DFT results

crystal & symmetry & system & theory & remark & result \\
\hline
HgGa4P4Se & Cm & Sn(P) (site 1 of 4), 1-in-12 replacement & r2SCAN+D3(BJ)-ATM+SOC & - & substitution energy E_sub 1.9 eV \\
InGaAsSb & P2221 & Se substituting for Sb, 1 in 8 & r²SCAN & - & substitution energy E_sub -0.3 eV \\
indium orthovanadate-I & - & Ir(V) (site 1 of 2), 1-in-4 replacement & HSE & - & calculated largest energy gap near the Fermi level 2.518 eV; calculated gap between the highest occupied and lowest unoccupied levels 2.518 eV; total spin moment ms of the cell 2 Bohr magnetons \\
Ag-Al compound Ag8Al & I4/mmm & (100) surface plane, 4.3 Å thick & r2SCAN+D4 & doubtful & electronic density of states near the Fermi level (within about 0.2 eV) 0.220 states/eV per atom \\
NbPd9Al2 & P4/mmm & - & HISS & - & electronic density of states near the Fermi level (within about 0.4 eV) 0.220 states/eV per atom \\
Mn2Co4AlGe & R-3m & Cu substituting for Mn, 1 in 8 & r²SCAN & - & electronic density of states near the Fermi level (within about 0.4 eV) 0.499 states/eV per atom; spin polarization around the Fermi energy 21.99 %; total spin moment ms of the cell 36.09 Bohr magnetons; largest single-site spin moment (m_max) 3.173 Bohr magnetons \\
chromium aluminum telluride (Cr4AlTe8) & F-43m & neutral V(Te) (3-fold site), 26-atom simulation cell, with respect to the elemental phases & rVV10 & doubtful: it includes the strain energy of another functional's geometry & energy of formation 1.7 eV \\
ordered CuI0.5Cl0.5 & P-4m2 & - & WC & - & calculated bandgap 0.7 eV \\
V-Au compound VAu8 & I4/mmm & (001) surface plane, 6.0 Å thick & GGA-PBEsol & not the ground state & surface energy per unit area 1.3 J/m^2 \\
ordered MgSe0.5Te0.5 & P4/mmm & - & r²SCAN & - & lattice parameter along the a axis 4.057 Å; lattice parameter c 5.718 Å \\
Ba-Au-Ga compound BaAuGa2 & - & slab model of the (001) surface, ≈14-Å-thick layer with the outermost Ga substituted by Al, indices in the ordered crystal's lattice basis & HSE & - & calculated bandgap 0.0 eV \\
Ba-Ga-Al compound BaGaAl & P4/nmm & (100) surface plane, 4.4 Å thick & rSCAN & - & ionization energy 2.8 eV \\
Rh-In compound RhIn2 & Fm-3m & (311) surface plane, 11.4 Å thick & r²SCAN & doubtful & electronic density of states near the Fermi level (within about 0.2 eV) 0.534 states/eV per atom \\
Mg3La3AuIn2 & P-62m & (10-10) surface, 19.9 Å film & HSE & doubtful: it includes the strain energy of another functional's geometry & surface energy per unit area 1.1 J/m^2 \\
Zr2Ti2As4TeSe3 & C2 & - & GGA-PBEsol & - & formation energy from the elements -1.0 eV atom⁻¹ \\
potassium beryllium phosphide (K4BeP2) & R-3m & (11-20) surface plane, 13.8 Å thick & HSEsol & - & calculated bandgap 1.1 eV \\